Computed values

rev-vdW-DF2 predicts that the band of the twist of SiH2 bonded to C and Cl (one mode per cell) at the reacting site after the step SiH2Cl2(g) → SiH2Cl* + Cl* (at the two atoms of one dimer (bare Si and bare C)) on H/Si(001)-(2×1) (fully covered apart from the reacting sites) (in-plane cell area of 2.4 nm²) (remark: the product may have lower forms) has a harmonic wavenumber of 734 cm-1.

rev-vdW-DF2 gives the band of the N-H stretch of weakly hydrogen-bonded NH bonded to two Si (one mode per cell) at the reacting site before the step N-H* + Hf(NEtMe)4 → N-Hf(NEtMe)3* + HNEtMe on β-Si<sub>3</sub>N<sub>4</sub>(0001) surface terminated with 6.0 NH<sub>2</sub> and 6.0 NH per nm² (in-plane cell area of 1.5 nm²) (remark: such values missed their lab check in r2SCAN+rVV10) a harmonic wavenumber of 3261 cm-1.

r²SCAN+rVV10 predicts that the band of the bend of CH bonded to two C and Hf (the highest in wavenumber of 5 such; 2 modes per cell) at the reacting site after the step O-H* + Hf(MeCp)2Me(OMe) → O-Hf(MeCp)2(OMe)* + CH4 on Q³ α-cristobalite SiO<sub>2</sub>(101) surface (4.9 SiOH nm⁻²) (in-plane cell area of 1.6 nm²) (remark: such values missed their lab check in r2SCAN+rVV10; the product may have lower forms) has a harmonic wavenumber (intensity-weighted mean) of 1254 cm-1 and a harmonic wavenumber with D in place of H of 998 cm-1.

r²SCAN+rVV10 predicts that the band of the antisymmetric stretch of H bonded to two Si (one mode per cell) at the reacting site after the step H* + H* → H2(g) (with both atoms from the first of two neighbouring top atoms that aren't dimerised (SiH-H and SiH-H); each site atom also has an outer H) on H-covered Ge(001)-2×1, with its top layer of Si (2.6 nm² cell) (remark: the product may have lower forms) has a harmonic wavenumber of 1618 cm-1 and a harmonic wavenumber with D in place of H of 1152 cm-1.

r2SCAN gives the scandium-carbon pair (Sc<sub>Hf</sub>–C<sub>O</sub>) in monoclinic hafnium oxide [P2<sub>1</sub>/c] (charge +2, at a 3-fold site of O, C1 symmetry, local vibrational mode: the highest of 2, mainly a stretch of O-C) (remark: its lab check passed, but had no case like this) a harmonic wavenumber of 1082 cm-1, a harmonic wavenumber (¹³C in place of ¹²C at the defect's C) of 1056 cm-1 and a harmonic wavenumber (¹⁸O in place of ¹⁶O at an O 1.37 Å from the defect's C) of 1062 cm-1.

RPBE at r²SCAN's lattice gives the hydrogen-lanthanum pair (H<sub>i</sub>–La<sub>Al</sub>) in sapphire (alumina) (charge +1, C1 symmetry, local vibrational mode: the 2nd highest of 2, a bend or wag of H across its bond to O) a harmonic wavenumber of 1195 cm-1.